Calculated properties

According to PBE, cubic BaO6SrZr2 (Fm-3m) has a volume per atom of 15 Å^3/atom.
At the HSE06 level, monoclinic As3Ga2In2P (Pm) shows a calculated min. direct gap of 1.030 eV.
According to PBEsol, tetragonal Ni9PdPt2 (P4/mmm) has a N(E) within ~0.4 eV of EF of 1.517 states/eV per atom, a spin polarisation in the vicinity of the Fermi level of -62.60 % and a largest local magnetic moment (spin contribution) of 0.771 μ_B.
According to HSE06, a two-dimensional crystal of Cl2Co has a calculated energy band gap of 4.1 eV.
According to PBE0@PBE, tetragonal HfO2 (I4/m) has a calculated energy band gap of 6.5 eV. When HfO2 (phase not stated) is measured, the band gap is 5.6 eV (approximate, gate dielectric).
At the r2SCAN+rVV10 level, orthorhombic ClF3 (Cmc21) (remark: doubtful: it relaxed to a cell whose proportions differ from the given one's by over 8%) shows an electron effective mass m* of 6.15 m_e.
At the PBEsol level, hexagonal Ni2Si (P-62m) (at 5 GPa) shows a calculated energy band gap of 0.0 eV. When Ni2Si (Pnma) at ambient pressure is measured, the band gap is 0 eV (metallic, no gap).
According to PW91, monoclinic ordered Zr0.25Ti1.75N (Cm) (+1% biaxial strain in the (001) plane) has a volume per atom of 13 Å^3/atom.